DFT results

- In4Al3Sb7 (Cm, monoclinic): r2SCAN calculated widest gap near the Fermi level 0.632 eV, calculated gap between filled and empty levels 0.632 eV